Calculated properties

Pb6Mg2Ge11O30 [P3, No. 143]
functional: r2SCAN+rVV10
net magnetization: 0.00 μ_B/atom

Li2FeO3 [Cmc21, No. 36]
functional: DFT (r2SCAN)
net magnetization: 0.00 μ_B/atom

LaAu2Al3 [P6/mmm, No. 191]
functional: DFT (PBE)
net magnetization: 0.00 μ_B/atom

CaBrCl [F-43m]
functional: DFT (PBE)
net magnetization: 0.00 μ_B/atom

Gd3MgPtAu [P3m1, No. 156]
functional: DFT (r2SCAN)
net magnetization: 3.70 μ_B/atom

chalcopyrite BeSiAs2
functional: hybrid DFT (HSE06)
net magnetization: 0.00 μ_B/atom

BaLuNbO5 [Amm2, No. 38]
functional: hybrid DFT (HSE06)
net magnetization: 0.00 μ_B/atom

Ti2PtC [P63/mmc, No. 194]
functional: DFT (r2SCAN)
net magnetization: 0.00 μ_B/atom

TbPt2Ge [Pnma, No. 62]
functional: DFT (PBE)
remark: 4f moments left out
net magnetization: 0.00 μ_B/atom

SrPtGe [P213, No. 198]
functional: DFT (r2SCAN)
net magnetization: 0.00 μ_B/atom

Rb3Mg2PbBi3 [P2/c, No. 13]
functional: r2SCAN+rVV10
net magnetization: 0.00 μ_B/atom

alpha-magnesium hydride
functional: r2SCANh
net magnetization: 0.00 μ_B/atom

YOCl [P213]
functional: r2SCAN+rVV10
net magnetization: 0.00 μ_B/atom

CaZr3Se6Cl2 [R-3m, No. 166]
functional: r2SCAN+rVV10
net magnetization: 0.00 μ_B/atom

BaRh3PbBi2 [R-3m, No. 166]
functional: DFT (r2SCAN)
net magnetization: 0.00 μ_B/atom

Pr10Si6O20(CN2)N4 [P1]
functional: DFT (r2SCAN)
remark: 4f moments left out
net magnetization: 0.00 μ_B/atom

ZnMnFeF6 [P42nm, No. 102]
functional: r2SCAN+U
net magnetization: 0.00 μ_B/atom

YRu4Sn6 [I-42m, No. 121]
functional: DFT (r2SCAN)
net magnetization: 0.00 μ_B/atom

HfMoB4 [P6/mmm, No. 191]
functional: DFT (r2SCAN)
net magnetization: 0.00 μ_B/atom

LiLaMo2O8 [I-4, No. 82]
functional: DFT (r2SCAN)
net magnetization: 0.00 μ_B/atom

Na(HF)2F·H2O [C2221, No. 20]
functional: r2SCAN+rVV10
net magnetization: 0.00 μ_B/atom

SnClF (tin(II) chloride fluoride) [R-3, No. 148]
functional: r2SCAN+rVV10
net magnetization: 0.00 μ_B/atom

GdMoO4Cl [C2/m, No. 12]
functional: DFT (r2SCAN)
net magnetization: 0.00 μ_B/atom

YB2C [Pbam]
functional: DFT (r2SCAN)
net magnetization: 0.00 μ_B/atom